the reaction dmap* → CH3N(CH3)CH2C(CH3)O* + H* on Ni/Si-terminated NiSi(111) precovered with 10.4 O per nm², 1.16 nm² cell, dmap: 1-dimethylamino-2-propoxide / r2SCAN+rVV10//rev-vdW-DF2 (remark: the same calculation in rev-vdW-DF2 missed its lab check on clean surfaces' barriers; the layer has a lower arrangement that the search missed; the surface itself rearranges; the layer rearranges into a lower form than its reference; the search may have missed a lower arrangement of the layer; may include a further rebuilding of the surface) / energy of the transition state less that on the clean surface, both relative to the gas: -0.07 eV
CO2(ads) → CO(ads) + O(ads) on tetragonal MoSi2(112) (Si termination, O precoverage 12.1 nm⁻²), cell cross-section 1.24 nm^2 / rev-vdW-DF2 (remark: this method missed its lab check on clean surfaces' barriers; the layer has a lower arrangement that the search missed; the barrier may be too high, as the path starts above the reactants' lowest state; the surface itself rearranges; the layer rearranges into a higher form than its reference, and a lower one may exist; may include a further rebuilding of the surface; it binds differently on the clean surface) / energy of the transition state less that on the clean surface, both relative to the gas: 0.94 eV
reaction Ni(acac)* → Ni* + acac* on Al/Ni-terminated NiAl(110) precovered with 12.8 Al per nm², 0.94 nm² cell, acac: acetylacetonate / optB88-vdW//rev-vdW-DF2 (remark: the same calculation in rev-vdW-DF2 missed its lab check on clean surfaces' barriers; it binds differently on the clean surface) / energy of the transition state less that on the clean surface, both relative to the gas: -2.21 eV
reaction Rh(acac)(CO)2* → Rh(CH3C(O)CHC(CH2)O)(CO)2* + H* on Rh(111) precovered with 10.2 Si per nm², 1.57 nm² cell, acac: acetylacetonate / RPBE//rev-vdW-DF2 (remark: it binds differently on the clean surface) / energy of the transition state less that on the clean surface, both relative to the gas: -0.18 eV
reaction CoCp(CO)2* → Co(cyclo[CCHCHCHCH])(CO)2* + H* on Si-terminated CoSi2(111) precovered with 16.1 Si per nm², cell cross-section 1.49 nm^2 / rev-vdW-DF2 (remark: this method missed its lab check on clean surfaces' barriers; the barrier may be too high, as the path starts above the reactants' lowest state; the barrier may be too low, as DFT didn't follow the whole path; it binds differently on the clean surface) / energy of the transition state less that on the clean surface, both relative to the gas: 0.58 eV
reaction Ir(acac)(CO)2* + O* → Ir(CH3C(O)CC(CH3)O)(CO)2* + OH* on Ir(111) precovered with 5.0 O per nm², 1.61 nm² cell, acac: acetylacetonate / RPBE//rev-vdW-DF2 (remark: the clean surface's cell may differ in width) / energy of the transition state less that on the clean surface, both relative to the gas: 1.36 eV
*Al(CH3)3 decomposition to *Al(CH3)2 + *CH3 over the Al-terminated (001) facet of θ-phase CuAl2 with acetylacetonate (acac) preadsorbed at 1.6 nm⁻², 1.83 nm² cell, acac: acetylacetonate / RPBE//rev-vdW-DF2 (remark: it binds differently on the clean surface; the clean surface's cell may differ in width) / energy of the transition state less that on the clean surface, both relative to the gas: 0.33 eV
the reaction N2O* → NO* + N* on Ru(0001) precovered with 1.9 (EtCp) per nm², 1.59 nm² cell / RPBE//rev-vdW-DF2 (remark: the clean surface's value is doubtful; the clean surface's cell may differ in width) / energy of the transition state less that on the clean surface, both relative to the gas: 0.19 eV
MoCl5(ads) → MoCl4(ads) + Cl(ads) on Mo(110) at a CH3 precoverage of 3.6 nm⁻², cell cross-section 1.12 nm^2 / r2SCAN+rVV10//rev-vdW-DF2 (remark: the same calculation in rev-vdW-DF2 missed its lab check on clean surfaces' barriers; the saddle has no imaginary mode on a rigid slab; the layer rearranges into a higher form than its reference, and a lower one may exist; the clean surface's value is doubtful) / energy of the transition state less that on the clean surface, both relative to the gas: 0.33 eV
AlH(CH3)2* dissociation to Al(CH3)2* and H* on the Al/Sc-terminated Al3Sc(111) surface at a preadsorbed Al coverage of 16.4 nm⁻², cell cross-section 1.16 nm^2 / optB88-vdW//rev-vdW-DF2 (remark: the same calculation in rev-vdW-DF2 missed its lab check on clean surfaces' barriers; the barrier may be too high, as the path starts above the reactants' lowest state; counts from the reactant's rearranged layer; the clean surface was searched harder than the layer) / energy of the transition state less that on the clean surface, both relative to the gas: 0.45 eV